First-principles data

crystal & system & theory & remark & reaction energy to the fully separated products, referenced to the separated reactants [eV] \\
\hline
AlN(0001) with θ(NH$_{2}$) = 0.75 and θ(NH$_{3}$) = 0.25 per top-layer Al atom & reaction Mo(PhEt)2 → Mo(PhEt)* + PhEt (Mo(PhEt)2 = bis(ethylbenzene)molybdenum), 1.00 nm² cell & optB88-vdW//r2SCAN+rVV10 & not checked against measurements; a structure isn't fully relaxed; the polar slab has an unscreened field & 0.84 \\